the Zr-Zn-Al compound Zr<sub>5</sub>Zn<sub>2</sub>Al (space group #139) was studied in BEEF-vdW, where its formation energy equals -0.27 eV per atom.

ZrSn<sub>2</sub>S<sub>6</sub> (zirconium tin sulfide) (space group #148) was studied in DFT-LDA (remark: doubtful: it includes the strain energy of another functional's geometry), where its formation energy equals -0.95 eV per atom.

Within SevenNet-l3i5 (machine-learned potential), HgPb<sub>2</sub>SeTe<sub>2</sub> (space group #139) is found to have a formation energy of -0.31 eV per atom.

Nb4ReMo (space group Cmmm) was studied in PET-OMat-S (machine-learned potential), where its formation energy equals -0.17 eV per atom.

Ni<sub>3</sub>Co<sub>3</sub>Ru<sub>2</sub>Ta<sub>2</sub>Ti<sub>2</sub> (space group #160) was studied in GGA-PBEsol, where its formation energy equals -0.27 eV per atom.

Within PET-MAD-S 1.6 (machine-learned potential), Ga<sub>2</sub>CuSbS<sub>2</sub> (space group #119) is found to have a formation energy of -0.45 eV per atom.

PPbF7 (space group P-1) was studied in optPBE-vdW, where its formation energy equals -2.65 eV per atom.

Within optB88-vdW, In<sub>4</sub>HgSb<sub>4</sub>Se (space group #160) (remark: doubtful: it includes the strain energy of another functional's geometry) is found to have a formation energy of -0.14 eV per atom.

Ge<sub>5</sub>SSe<sub>3</sub>Te (space group #107) was studied in MACE-MPA-0 (machine-learned potential), where its formation energy equals -0.18 eV per atom.

Ga<sub>2</sub>TeS (space group #156) (P3m1-ordered, unlike-pair fraction 17%) was studied in rev-vdW-DF2, where its formation energy equals -0.46 eV per atom.

Within GGA-PBEsol, the Co-Cu compound Co<sub>3</sub>Cu (space group #187) is found to have a formation energy of 0.07 eV per atom.

NaBiS2 (space group Cmmm) was studied in PET-MAD-S 1.6+D3(BJ) (machine-learned potential), where its formation energy equals -0.97 eV per atom.